Within r²SCAN ΔSCF on r²SCAN+rVV10 geometries, a surface Al atom (bonded to 5 O, and to Br of the adsorbate; 2.0 Å below the adsorbate-free surface's top heavy atom) beside intact adsorbed HfBr4 on amorphous Al2O3 with 7.2 OH per nm² (coverage 0.90 per nm²) (remark: its lab check passed, but had no case like this; one small patch, and a learned potential made the glass; the surface is metastable, as it has a lower form; a bond of the surface opens) is found to have a binding energy offset of the aluminum 2p3/2 photoemission peak from the substrate's own peak of 0.52 eV, an initial-state contribution to the Al 2p3/2 core-level shift relative to the substrate peak of 0.67 eV and a final-state (screening) contribution to the Al 2p3/2 binding energy shift from the substrate line of -0.15 eV.